Computed values

ZnHfS$_{2}$O (Cc); HSE06 (remark: doubtful: the cell and its end members may not have kept one structure); excess enthalpy over a mechanical mixture of R3c ZnHfO$_{3}$ and R3c ZnHfS$_{3}$: 2.845 meV/atom